Computed values

Ga1 I2 In1 Te2 (space group P3m1) by hybrid DFT (HSE06) => theoretical energy gap 1.6 eV
B2 Ba2 Ca1 O6 (space group C2/m) by hybrid DFT (HSE06) => theoretical energy gap 6.5 eV
Co1 Ge1 Mg1 (space group P4/nmm), spin-unpolarized by DFT (r2SCAN) => theoretical energy gap 0.0 eV